DFT results

compound, symmetry, system, method, remark, result
hydroxylated (-111) surface of monoclinic HfO2 with 2.3 terminal and 2.3 bridging OH groups per nm², -, "C atom (bonded to 3 H and C; 1.6 Å above the adsorbate-free surface's top heavy atom) of intact adsorbed ZnEt2, adsorption density 0.76 nm⁻²", HSE06 ΔSCF on r²SCAN+rVV10 geometries, "its lab check passed, but had no case like this", "core-level C 1s binding energy (from the vacuum level of the adsorbate-free surface, calibrated to one measured line) 289.51 eV"
a-InGaZnO4 obtained at a quenching rate of 3 K ps⁻¹, -, "In atom (bonded to 4 O at 2.04 to 2.19 Å), sample 7, generated by quenching, no defect introduced", HSE06 on r²SCAN geometries, "such values missed their lab check, which had only other elements; a learned potential made the glass", quadrupole coupling C_Q of ¹¹⁵In -332 MHz
HF/H3O⁺-mediated cleavage of the Hf–N bond in aqueous solution (oxidised hafnium nitride surface modelled as a Hf(OH)3-NHHf(OH)3 cluster), -, "route starting with metal binding of the new group, in 1 M pre-associated etchant with 3 extra explicit solvent waters", ωB97M-V/C-PCM//B3LYP-D4, "this method missed its lab check; includes the metal's uptake of water; the metal may hold too few waters; forms with a further bridge, which can be much lower, were left out", "Gibbs energy of the reactant complex relative to the separated reactants (25 °C) -217.1 kJ/mol; Gibbs energy of the first transition state relative to the separated reactants (Hf-F forms, 25 °C) -187.8 kJ/mol; Gibbs energy of the intermediate relative to the separated reactants (with the bond whole and a new group other than water on the metal, 25 °C) -276.7 kJ/mol; Gibbs energy of the product complex relative to the separated reactants (25 °C) -337.5 kJ/mol"
bare Ru(0001), -, "reaction Ti(NMe2)4 → C8H23N4Ti* + H* (by C-H scission; Ti(NMe2)4 = tetrakis(dimethylamido)titanium) at a full inhibitor layer of butanethiol (bound by BuSH → C4H9S* + ½ H2; 5.7 per nm²), less one molecule per cell,, 1.57 nm² cell", r²SCAN+rVV10, an unconfirmed saddle, reacting C-H distance at the transition state 1.85 Å; reacting H-Ru distance at the transition state 1.79 Å; reacting C-Ru distance at the transition state 3.18 Å
a free-standing (111) film of 5 cation layers cut from monoclinic (P21/c) ZrO2, -, with 1 NH3 taken up on each face per 49 Å² cell, r²SCAN+rVV10, not checked against measurements, "change from the bulk in the spacing between cation layers 1 and 2 (counted from the surface, mean of both faces) 0.0 %; change from the bulk in the spacing between cation layers 2 and 3 (counted from the surface, mean of both faces) 0.3 %"
In(SiH3)2 + SiH3 dissociation channel of the isolated In(SiH3)3 molecule, -, -, r²SCAN-D4//ωB97X-D3(BJ), not checked against measurements, bond dissociation energy at 0 K 2.40 eV
gaseous MoO2EtCl⁻, -, "doublet, anion of: chloro(ethyl)dioxomolybdenum", ωB97X-D3(BJ), -, O-Mo-O angle 120 degrees
gaseous TiS, -, name: titanium monosulfide, ωB97M-V without VV10//ωB97X-D3(BJ), -, dipole moment 6.32 D
aqueous Si-Cl bond hydrolysis in the halogen-etched Si model cluster Si(SiH3)3-Cl, -, "3 additional explicit water molecules, pure water, associative mechanism", r²SCAN-D4/SMD//B3LYP-D4, this method missed its lab check, "Gibbs energy of the reactant complex relative to the separated reactants (25 °C) 22.4 kJ/mol; Gibbs energy of the intermediate relative to the separated reactants (adduct, 25 °C) 22.6 kJ/mol; Gibbs energy of the second transition state relative to the separated reactants (Si-Cl breaks and H transfer, 25 °C) 26.2 kJ/mol; Gibbs energy of the product complex relative to the separated reactants (25 °C) 0.5 kJ/mol"
monoclinic HfO2(010) between W(110) electrodes, -, O atom (bonded to 4 Hf at 2.10 to 2.35 Å; 3.9 Å into the monoclinic HfO2(010) from the electrode's outer plane) in a stack, PBEsol ΔSCF on r²SCAN geometries, atoms' shifts narrowly missed their lab check; one small model of the interface; the oxide's binding energies are probably too high, "core-level O 1s binding energy (from the Fermi level, calibrated to one measured line) 531.33 eV"
amorphous In-Ga-Zn oxide (In:Ga:Zn = 5:1:6), -, "O atom (bonded to 1 Ga and 2 Zn at 1.81 to 1.93 Å), defect-free, quenched sample 1", DFT-r2SCAN, "such values missed their lab check; a learned potential made the glass; the sign means little, as η is near 1", quadrupole coupling C_Q of ¹⁷O 4.87 MHz; field-gradient asymmetry η 1
fragmentation pathway [Si(CF3)Cl3]⁺ → Si(CF3)Cl2 + [Cl]⁺ (gas phase), -, -, ωB97M-V//ωB97X-D3(BJ), not checked against measurements, dissociation energy at 0 K 6.95 eV
"amorphous mixed oxide of indium, gallium and zinc in the atomic proportions 10:1:1", -, "O atom (bonded to 4 In; to 3 In without the defect; 3.29 Å from the defect) at an O vacancy (charge +2; the missing O was bonded to 4 In; nearest metals In at 2.1 Å, In at 2.3 Å, In at 2.7 Å, In at 2.9 Å and In at 3.2 Å)", LAK on r²SCAN geometries, such values missed their lab check; a learned potential made the glass, quadrupole coupling C_Q of ¹⁷O -3.62 MHz
a (001) superlattice of rutile TiO2 and GeO2, -, "2 and 1 cation planes in turn, stress-free, space group P21/c", DFT (LDA), not checked against measurements; its symmetry isn't settled, calculated band gap 1.24 eV
wurtzite ZnO, P63mc, "N on O's site next to S on O's site, charge -1, atom: N with 4 Zn at 1.90 to 1.91 Å, part of the defect", PBEsol ΔSCF on r²SCAN geometries, such values missed their lab check, core-level N 1s binding-energy shift (relative to N on O's site at charge -1) 0.00 eV
reaction Mo((CH3)3CN)2(N(CH3)2)2* → Mo((CH3)3CN)(N(CH3)2)2* + (CH3)3CN* on Mo(110) precovered with 4.6 O per nm², -, supercell area of 1.75 nm², rev-vdW-DF2, -, Mo-N distance in the transition state (breaking bond) 3.55 Å; magnitude of the transition state's imaginary frequency (rigid slab) 65 cm-1; net Bader charge on the adsorbate in the transition state -1.36 e; zero-point correction to the forward barrier 0.00 eV
gas-phase dissociative ionization e⁻ + TiCl3(OtBu) → TiCl2(OtBu) + Cl⁺ + 2 e⁻, -, -, B2GP-PLYP-D3(BJ)//ωB97X-D3(BJ), not checked against measurements, thermochemical threshold energy at 0 K 17.08 eV
gaseous Ta(O)H(OiPr)2, -, name: hydridodiisopropoxooxotantalum, r²SCAN-D4//ωB97X-D3(BJ), not checked against measurements; the ion is at best metastable, anion vertical detachment energy 0.85 eV
tetragonal BaTiO3(001) thin film (space group P4mm) with vanadium (001) top and bottom electrodes shorted together, -, "17 cation layers, TiO2-terminated, bcc V strained to match the film, abrupt interfaces, single domain", spin-polarized r²SCAN+rVV10 on geometries relaxed without spin, "the same calculation in r2SCAN+rVV10 missed its lab check; the electrode is strained by up to 5.9%; carriers spilled into the film in r2SCAN+rVV10, so barriers and fields reflect a pinned band edge, not the interface; includes any change in the interface's bonding", change in the electron barrier on polarization switching (pointing away from the electrode minus toward it) 0.22 eV
a-C:H with 36 at.% H (modeled as C96H54), -, "one CO2 molecule, at the TS in the bottleneck ring (17 C) of one supercell, centered 1.46 Å from the nearest atom of the undistorted network, nearest contact 1.98 Å (O–H)", r²SCAN+rVV10, "the glass is a bond-switching model; for the intact gas, which may also react with the glass", harmonic wavenumber of the guest with the glass held still (highest mode) 2390 cm-1; harmonic wavenumber of the guest with the glass held still (2nd highest mode) 1340 cm-1; harmonic wavenumber of the guest with the glass held still (3rd highest mode) 580 cm-1; harmonic wavenumber of the guest with the glass held still (4th highest mode) 530 cm-1; harmonic wavenumber of the guest with the glass held still (5th highest mode) 330 cm-1; harmonic wavenumber of the guest with the glass held still (6th highest mode) 230 cm-1
"F-exchanged α-cristobalite SiO2(101) (initially 4.9 single silanols per nm², 4.9 OH per nm² replaced by F)", -, "reaction OH(surface) + HF(g) → F(surface) + H2O(g), 1.63 nm² supercell", r²SCAN+rVV10, not checked against measurements, mean reaction energy (from zero up to this coverage) -0.34 eV; mean reaction energy (from 3.7 per nm² up to this coverage) -0.33 eV
Ir(111) surface with a 1/4 ML (2×2) oxygen overlayer in fcc hollow sites, -, "N atom (bonded to H, N and C; donating an H bond to O) of intact adsorbed benzotriazole, adsorption density 0.98 nm⁻²", r²SCAN ΔSCF on r²SCAN+rVV10 geometries, "its lab check passed, but had no case like this", "core-level N 1s binding energy (from the Fermi level, calibrated to one measured line) 400.42 eV"
Al(CH3CH(CH2)CH3)2Cp adsorbed on Al-terminated RuAl(100), -, -, r²SCAN+rVV10//rev-vdW-DF2, the same calculation in rev-vdW-DF2 missed its lab check on binding energies, harmonic free energy of adsorption at 10 Pa (200 °C) -0.23 eV; harmonic free energy of adsorption at 10 Pa (300 °C) 0.11 eV; harmonic free energy of adsorption at 10 Pa (400 °C) 0.44 eV
"silicon-doped HfO2, orthorhombic, space group Pbcn (No. 60), 6.25% cation-site doping", -, "on a (001) polar-phase template at -2% epitaxial strain, in its own energetically favored orientation, one Hf30Si2O64 quasirandom configuration", HSE06 on r²SCAN+rVV10 geometries, not checked against measurements, energy relative to the polar Pca21 film -68.9 meV per formula unit